First-principles data

[ωB97M-V//ωB97X-D3(BJ)] gaseous SeCl(SH), name: chloro(sulfanyl)selenium: weight of Se-centered 4p orbitals in the relaxed anion's excess-electron orbital = 45 %, weight of Cl-centered 3p orbitals in the relaxed anion's excess-electron orbital = 34 %, weight of S-centered 3p orbitals in the relaxed anion's excess-electron orbital = 17 %